First-principles data

At the transition-state theory on optB88-vdW//r²SCAN+rVV10 (no better than guessing on published processes) level, the initial uptake of tricarbonyl(trimethylenemethane)ruthenium with no inhibitor on bare tetragonal W2N(001), of the β-Mo2N type versus amorphous SiO2 with 4.1 OH per nm² (partial pressure of the precursor: 10 Pa) (remark: r2SCAN+rVV10 missed its lab check on sticking probabilities; first steps on ideal surfaces, not a film's selectivity; one patch of a glass that a learned potential made; the limits are for a further step that takes 1 s or no time; the reference surface relaxed to a lower form; the slab has a lower form; this approach missed its lab check on selectivity; uptake on W2N(001) may be too high) shows a log₁₀ of uptake rate on W2N(001) over SiO2 (lower limit, 250 °C) of 4.7, a log₁₀ of uptake rate on W2N(001) over SiO2 (lower limit, 350 °C) of 4.8, an upper estimate of the log10 relative uptake rate, W2N (001) versus SiO2, at 250 °C of 6.9 and an upper estimate of the log10 relative uptake rate, W2N (001) versus SiO2, at 350 °C of 8.7.

At the transition-state theory on HSE06-D3(BJ)//r²SCAN+rVV10 level, RuO4 adsorbed on 4H-SiC(0001):H (one Si–H bond per topmost Si) (slab cell with a surface area of 0.98 nm²) (remark: not checked against measurements; on the hexagonally stacked one of this polytype's two terraces) shows a log10(k_des/s⁻¹) for molecular desorption at 150 °C of 11.4, a log10(k_des/s⁻¹) for molecular desorption at 250 °C of 12.1, a log10(k_des/s⁻¹) for molecular desorption at 350 °C of 12.5 and a log10(k_des/s⁻¹) for molecular desorption at 450 °C of 12.8.

At the RPBE//r²SCAN+rVV10 level, the reaction MoCl5 → MoCl4* + Cl* on Co(0001), with a full layer of H in fcc hollows (0.84 nm² cell) (remark: r2SCAN+rVV10 missed its lab check on barriers; the saddle may be that of another motion) shows an apparent barrier (transition state vs. separated reactants) of 0.96 eV.

According to transition-state theory on rev-vdW-DF2//r²SCAN+rVV10, the reaction [C2H5O]* + HfCl4 → Cl* + [C2H5O]HfCl3 at a full inhibitor layer of (3-aminopropyl)triethoxysilane (bound by APTES → SiC7H18NO2* + C2H5O*; 1.3 per nm²) on clean (110) facet of W (1.48 nm² periodic slab, gas held at 10 Pa) (remark: not checked against measurements; the reference layer relaxed to a lower form; with estimated vibrations) has a log10 of the rate constant from the adsorbed state in s⁻¹ at 250 °C of 1.6.

At the transition-state theory on r²SCAN+rVV10 level, H2O adsorbed on a full inhibitor layer of bis(dimethylamino)dimethylsilane (bound by SiMe2(NMe2)2 + H* → SiC4H12N* + C2H7N; 2.0 per nm²) on amorphous MoO3 with 4.1 OH/nm² (model of the native oxide on Mo) (slab cell with a surface area of 1.46 nm²) (remark: this method missed its lab check on layers' densities and losses; one patch of a glass that a learned potential made) shows an activation energy of non-dissociative desorption at 250 °C (Arrhenius) of 0.78 eV, a log10 A (s⁻¹), molecular desorption, 250 °C of 16.5, a log10(k_des/s⁻¹) for molecular desorption at 150 °C of 7.2, a log10(k_des/s⁻¹) for molecular desorption at 250 °C of 9.0, a log10(k_des/s⁻¹) for molecular desorption at 350 °C of 10.2 and a log10(k_des/s⁻¹) for molecular desorption at 450 °C of 11.0.

According to rev-vdW-DF2//r²SCAN+rVV10, the reaction 4 PC8H18O3* → P2C16H34O5* + PC8H19O3* + PC8H17O3* + H2O* at a full inhibitor layer of octylphosphonic acid (bound by OctPO3H2 → PC8H18O3* + ½ H2; 5.0 per nm²) on bare TiN(100) surface (slab cell with a surface area of 1.78 nm²) (remark: r2SCAN+rVV10 missed its lab check on layers' densities and losses; a higher saddle may lie on the way; other bonds change too; the saddle may be that of another motion) has an E_a of 1.80 eV.

According to transition-state theory on HSE06-D3(BJ)//r²SCAN+rVV10, the reaction Ru(dmpd)* + H2 → RuH* + Hdmpd on amorphous Ta2O5 with 4.7 OH per nm², carrying the product of O-H* + Ru(dmpd)2 → O-Ru(dmpd)* + Hdmpd (1.27 nm² cell, gas at 10 Pa) (remark: not checked against measurements; one patch of a glass that a learned potential made; the precursor's own reaction is doubtful; the product can fall back, so it assumes a further step that takes 1 s; the reference surface relaxed to a lower form; the saddle covers only part of the step; the slab has a lower form) has a log10 of the site-normalized net reaction rate in s⁻¹ at 150 °C, with competing channels neglected of -9.1, a log10 of the site-normalized net reaction rate in s⁻¹ at 250 °C, with competing channels neglected of -9.5, a log10 of the site-normalized net reaction rate in s⁻¹ at 350 °C, with competing channels neglected of -9.8 and a log10 of the site-normalized net reaction rate in s⁻¹ at 450 °C, with competing channels neglected of -10.0.

According to transition-state theory on rev-vdW-DF2//r²SCAN+rVV10, the reaction MoCl5 → MoCl4* + Cl* at a full inhibitor layer of butanethiol (bound by BuSH → C4H9S* + ½ H2; 5.0 per nm²), less one molecule per cell, on (2×1)-O/Mo(110) with 1/2 ML of O at 3-fold sites (1.82 nm² periodic slab, gas held at 10 Pa) (remark: not checked against measurements; a product has no bond to the surface, and might desorb; an unconfirmed saddle; each molecule is taken to wait as the bound ion; the reference layer relaxed to a lower form; with estimated vibrations) has a base-10 logarithm of the reverse rate coefficient in s⁻¹ at 400 °C of 11.0.

At the transition-state theory on r²SCAN+rVV10 level, (cyclopentadienyl)tris(dimethylamido)hafnium adsorbed on a full inhibitor layer of 1-octanethiol (bound by OctSH → C8H17S* + ½ H2; 5.7 per nm²), less one molecule per cell, on bare Ru(0001) (1.57 nm² cell, gas at 10 Pa) (remark: not checked against measurements; the reference layer relaxed to a lower form; with estimated vibrations) shows a log10 of the equilibrium site occupancy (fraction of sites) by the intact molecule at 250 °C, neglecting reactions of -10.4.

At the r²SCAN+rVV10 level, the reaction MoOCl3* + H2 → MoHCl3(OH)* on Cu2O(100) terminated by 5.6 bridging OH per nm² (native Cu oxide model) with the chemisorbed product of MoOCl4 at O-H*, namely O-MoOCl3*, after HCl is eliminated (slab cell with a surface area of 1.43 nm²) (remark: the precursor's own reaction is doubtful) shows a bond distance of the new H-O bond in the final state of 0.97 angstrom and a bond distance of the new Mo-H bond in the final state of 1.67 angstrom.

According to r²SCAN+rVV10, the reaction Hf(NMe2)4 → C8H23HfN4* + H* (by C-H scission; Hf(NMe2)4 = tetrakis(dimethylamido)hafnium) at a full inhibitor layer of butanethiol (bound by BuSH → C4H9S* + H*; 4.4 per nm²), less one molecule per cell, on pristine NiSi(010) in the Pnma setting, where b is the smallest lattice parameter (slab cell with a surface area of 1.13 nm²) (remark: not checked against measurements; a product has no bond to the surface, and might desorb; the inhibitors move aside, over an unknown barrier; the reference layer relaxed to a lower form; the slab has a lower form) has a reaction energy with the products still adsorbed, referenced to the separated reactants of 0.78 eV.

According to r²SCAN+rVV10, H2 adsorbed on β-Si3N4(0001) with 6.0 OH and 6.0 NH per nm², carrying the product of O-H* + RuCp2 → O-Ru(C5H5)* + CpH (1.50 nm² cell) (remark: the slab has a lower form) has a change in the cell's dipole moment on adsorption (positive if its positive end points outward) of 0.15 e Å, a ZPVE contribution to the adsorption energy of 0.15 eV and a ΔS_ads^harm at 250 °C, 1 bar of -121 J/(mol K).